rVV10 run on VSn3S4Te4 in P3m1, trigonal, Sb-on-S substitution (site 4 of 4), 1 of 12 replaced (remark: doubtful: the cells may differ in a second way, such as a distortion that only some of them made, so their differences needn't come from the stated change) finished: electronic density of states near the Fermi level (within about 0.4 eV) = 0.638 states/eV per atom, spin polarisation near the Fermi level = 20.48 %, net spin magnetic moment per cell = 3.696 μ_B, maximum site-projected spin moment = 1.389 μ_B
r2SCAN+SOC run on Mg4Ag3In in P4/mmm, Cd substituting for In, 1 in 4 (remark: doubtful) finished: electronic density of states near the Fermi level (within about 0.4 eV) = 0.243 states/eV per atom
mBEEF run on Co3Ni4 in I4/mmm, tetragonal, Ag-on-Ni substitution (site 2 of 2), 25% Ag-doped finished: electronic density of states near the Fermi level (within about 0.4 eV) = 0.866 states/eV per atom, spin polarisation near the Fermi level = -68.25 %, net spin magnetic moment per cell = 7.585 μ_B, maximum site-projected spin moment = 1.961 μ_B
r2SCAN+SOC run on ZrTiN2 in P4mm finished: electronic density of states near the Fermi level (within about 0.4 eV) = 0.393 states/eV per atom
vdW-DF-C09 run on LaCoBN in P4/nmm, tetragonal finished: electronic density of states near the Fermi level (within about 0.4 eV) = 0.364 states/eV per atom
MGGAC run on vanadium(IV) telluride (VTe2) in P-6m2, hexagonal, Sb-on-Te substitution (site 1 of 4), 12.5% Sb-doped finished: electronic density of states near the Fermi level (within about 0.4 eV) = 0.478 states/eV per atom, spin polarisation near the Fermi level = 37.10 %, net spin magnetic moment per cell = 4.806 μ_B, maximum site-projected spin moment = 1.743 μ_B
HSE06 hybrid DFT run on PbSi5Ge6 in P3m1, trigonal, neutral Pb-on-Si antisite (site 4 of 5), 36-site supercell finished: electronic density of states near the Fermi level (within about 0.4 eV) = 0.121 states/eV per atom
TM run on TiPo in P6_3/mmc, hexagonal finished: electronic density of states near the Fermi level (within about 0.4 eV) = 0.950 states/eV per atom
DFT (PBEsol) run on Co3Ni2Cu5 in P3m1, trigonal, Fe-on-Cu substitution (site 1 of 5), 20% Fe-doped finished: electronic density of states near the Fermi level (within about 0.4 eV) = 0.855 states/eV per atom, spin polarisation near the Fermi level = -51.83 %, net spin magnetic moment per cell = 8.207 μ_B, maximum site-projected spin moment = 2.263 μ_B
r2SCAN meta-GGA run on Pt4Ni8Al11Ga in I4/mmm, tetragonal finished: electronic density of states near the Fermi level (within about 0.4 eV) = 0.388 states/eV per atom
DFT-LDA run on Li2RhGa in F-43m, cubic, neutral Li vacancy defect (next to 4 Ga and 4 Li), 32-site supercell finished: electronic density of states near the Fermi level (within about 0.4 eV) = 0.320 states/eV per atom
r2SCAN meta-GGA run on Ti6Cr2C3N5 in P1 finished: electronic density of states near the Fermi level (within about 0.4 eV) = 0.249 states/eV per atom, spin polarisation near the Fermi level = -30.64 %, maximum site-projected spin moment = 2.221 μ_B